Computed values

* I-42d ZnSnAs2(110) on P-421m BaS3(001): r2SCAN+rVV10 with HSE06 band edges valence band offset ΔEv (positive if lower in BaS3) 1.34 eV, conduction band offset ΔEc (positive if lower in BaS3) -0.46 eV
* substitutional W on the Ti site at the TiSi(001)/Si(111) interface, 1.95×10¹⁴ cm⁻²: HSE (remark: the contact is strongly strained; an idealized interface; the same calculation in r2SCAN failed its lab check) ΔE (substituting for Ti in TiSi atomic layer 2, relative to the main interface site) 0.00 eV, energy on the Ti site in the third TiSi atomic layer relative to the main interface site 0.15 eV, ΔE (substituting for Ti in bulk TiSi, relative to the main interface site) 0.26 eV
* amorphous Mg0.6Hf0.4O1.4 on GaN: dielectric-dependent PBE0 (remark: a learned potential made the glass) calculated electronic band gap of the insulating layer 6.214 eV
* TaIr on α-Ga2O3(0001): r²SCAN energy per unit interface area 1.60 J/m²
* Nb4N5(001)/HgCdO2(11-1) junction: r2SCAN+rVV10 shortest distance across the interface 1.82 Å, interfacial dipole shift -1.00 eV
* SrHfO3/KTa0.25Nb0.75O3 on Ba0.5Ca0.5HfO3(001): a dielectric-dependent hybrid+SOC valence band offset ΔEv (positive if lower in KTa0.25Nb0.75O3) -0.675 eV, calculated band gap Eg of SrHfO3 6.433 eV, calculated band gap Eg of KTa0.25Nb0.75O3 2.853 eV
* Nb5B6(010)/MgTe(10-10) junction: r2SCAN+rVV10 shortest distance across the interface 2.70 Å, interfacial dipole shift -0.39 eV
* 4H-SiC–a-Tm2O3 interface: r²SCAN (remark: a learned potential made the glass) gate insulator density ρ_ins 8.942 g cm⁻³, high-frequency dielectric constant of the insulator 3.737
* PbSnO3/La0.5Bi0.5Al0.75Sc0.25O3 heterojunction on a (001) GdScO3 substrate: a dielectric-dependent hybrid+SOC (remark: this method failed a lab check: barrier for electrons) conduction band offset ΔEc (positive if lower in PbSnO3) 0.968 eV
* WC(10-11)/CaCd2As2(0001) junction: r2SCAN+rVV10 shortest distance across the interface 2.55 Å, interfacial dipole shift 0.68 eV
* HfS2/ZrNCl bilayer: r2SCAN+rVV10 E_bind 12.96 meV/Å², vertical distance between the layers 3.319 Å, dipole-induced potential step at the interface 0.067 eV
* 4H-SiC–a-Hf0.7Si0.3O1.45N0.36 interface: r2SCAN with hybrid band edges (remark: a learned potential made the glass) valence band discontinuity (barrier for holes) 1.161 eV
* RuSb2(010)/Sr2NBr(10-11) heterostructure: r2SCAN+rVV10 with HSE06 band edges valence band offset ΔEv (positive if lower in Sr2NBr) 0.03 eV, conduction band offset ΔEc (positive if lower in Sr2NBr) -2.33 eV
* Ag2BaGeS4(110)/RbSmSe2(11-20) heterostructure: r2SCAN+rVV10 with HSE06 band edges (remark: 4f levels left out) valence band offset ΔEv (positive if lower in RbSmSe2) 0.44 eV, conduction band offset ΔEc (positive if lower in RbSmSe2) -0.45 eV
* Cmcm CaTi2O4(001) on Pca21 HfO2(110): r2SCAN+rVV10 shortest distance across the interface 1.92 Å, interfacial dipole shift 0.41 eV
* AgInS2(110)/InGaP2(100) [zincblende (110)] heterostructure: r2SCAN+rVV10 (remark: not checked against measurements) valence band offset ΔEv (positive if lower in InGaP2) -0.33 eV, conduction band offset ΔEc (positive if lower in InGaP2) -0.92 eV